| crystal | symmetry | system | method | result |
|---|---|---|---|---|
| CaNiAl9 | #194 | (10-10) surface, no spin | r2SCAN | surface energy 1.02 J/m² |
| ordered Mg0.5Cd0.5Te0.5S0.5 | #156 | (11-20) surface | r²SCAN+rVV10 | surface energy 0.33 J/m² |
| Sr3AuZr4(AsO4)8 | P1 | - | PBEsol | volume 15.0 Å³ per atom |
| Sc5TlGa2 | #140 | - | r²SCAN+rVV10 | bulk modulus 76 GPa |
| Ga2SiTe | #122 | neutral vacant Ga site | r²SCAN+rVV10 | change of the net moment by a vacancy 0.00 μB |
| Sr2CeO4 | Pbam | - | r2SCAN | net magnetic moment 0.00 μB per atom |
| Rb2InGe4As7 | #8 | - | r2SCAN | formation energy -0.27 eV per atom |
| bismuth cobaltite (BiCoO3) | #62 | - | r²SCAN+rVV10 | net magnetic moment 0.00 μB per atom |
| YCu4Al2 | I4/mmm | - | r2SCAN | net magnetic moment 0.00 μB per atom |
| potassium tetracyanothallate(III) (KTl(CN)4) | #88 | - | derived from HSE06, and from the study of self-trapping (r²SCAN, with the carrier's self-interaction removed), with any spin-orbit correction | theoretical band gap, with any spin-orbit shift, less the depth of the self-trapped hole's level 1.74 eV |
| Ca2Ni7ZnP3 | #119 | - | HSE06 | theoretical band gap 0.00 eV |
| SrSn3Se4 | #166 | - | HSE06 | theoretical band gap 0.46 eV |